Computed values

Q: What does r2SCAN on HSE06 geometries give for C on O's site next to La on Hf's site in monoclinic HfO2 in P21/c (charge 0, spin 1/2, on the O site with 4 Hf at a mean 2.20 Å, about C1 symmetry, nucleus: O with 4 Hf at 2.12 to 2.35 Å, 2.6 Å from the atom with the most spin) (remark: in a test radical the isotropic part was over 25% off the all-electron value)?
A: The Fermi contact hyperfine coupling a_iso of ¹⁷O is -14.2 MHz and the uniaxial hyperfine constant b of the oxygen-17 nucleus (A∥ = a + 2b) is -4.82 MHz.